First-principles data

| compound | space group | system | functional | average distance from each atom to its closest neighbor [Å] | separation of the film's two opposite outermost atomic planes [Å] | min. internuclear distance [Å] |
|---|---|---|---|---|---|---|
| HfTiN (100) | Cmmm, No. 65 | 10.4 Å film | PBEsol | 2.107 | 9.438 | 2.001 |
| Co2PtCu | Pmmm | (110) surface, 8.4 Å film | PBEsol | 2.449 | 6.488 | 2.354 |
| BiSeCl (001) | Pnma, No. 62 | 7.5 Å film | PBEsol | 2.770 | 7.122 | 2.681 |
| ScCuSi (10-10) | P-62m, No. 189 | 16.4 Å film | PBEsol | 2.530 | 15.49 | 2.397 |